Computed values

Calculations on a short-circuited TiN(111)/Hf0.5Zr0.5O2(001)/TiN(111) capacitor with a polar Pca2_1 film and Ti-terminated electrodes (8 cation planes thick, ordered alloy, rock-salt TiN strained to fit the film, abrupt single-domain model, polarization counted from cubic fluorite, with Ta in place of all the outermost cations and 1/2 O added for each outermost cation at its top interface) with LDA on r2SCAN+rVV10 geometries (remark: not checked against measurements; such voltages were far off in lab checks, mostly with the wrong sign) yield a top-minus-bottom electron barrier asymmetry at D = 0, expressed as a voltage of 0.59 V.
Calculations on a short-circuited W(110)/Hf0.5Zr0.5O2(001)/W(110) capacitor with a polar Pca2_1 film (8 cation planes thick, ordered alloy, bcc W strained to fit the film, abrupt single-domain model, polarization counted from cubic fluorite, with Al in place of all the outermost cations and 1/2 O removed for each outermost cation at its top interface) with PBEsol on r2SCAN+rVV10 geometries (remark: not checked against measurements; such voltages were far off in lab checks, mostly with the wrong sign) yield a top-minus-bottom electron barrier asymmetry at D = 0, expressed as a voltage of 0.26 V.